DFT results

r²SCANh run on InAg23BAs7S32 in #8 finished: E_form = -0.20 eV per atom
r²SCAN run on Ag14Sb12O37 in #146 finished: E_form = -1.07 eV per atom
r²SCAN run on In2Au11Ag7 in #164 finished: E_form = -0.07 eV per atom
r²SCAN run on Zr3O2 in #167 finished: E_form = -2.29 eV per atom
r²SCAN+rVV10 run on C3H3O3N3 in #15 finished: E_form = -0.71 eV per atom
GGA-PBEsol run on Pt3Mo8Ti11Sc2B24 in #47 finished: E_form = -0.94 eV per atom
r²SCAN run on VBiPb2O6 in #36 finished: E_form = -1.80 eV per atom
r²SCAN run on NiRuP2 in Pmn21 finished: E_form = -0.51 eV per atom